formula & symmetry & case & theory & remark & result \\
\hline
CH$_3$SiNO & Pnma, #62 & - & HSE06+D3(BJ) & without LO-TO splitting & highest-frequency Γ mode without LO–TO splitting 2399 cm^-1 \\
Zn$_2$GeSnAs$_4$ & I-42m, #121 & - & mBEEF & doubtful: it includes the strain energy of another functional's geometry & ΔH$_f$ -0.2 eV per atom \\
Hg$_3$ZnS$_2$Se$_2$ & Cmm2, #35 & under uniaxial strain of -3% in the [100] direction, other dimensions fixed & r²SCANh & - & calculated min. direct gap 0.615 eV \\
TaTi$_3$Bi$_2$P$_2$ & P3m1, #156 & - & PET-MAD-S 1.6 (machine-learned potential) & without LO-TO splitting & highest-frequency Γ mode without LO–TO splitting 410 cm^-1 \\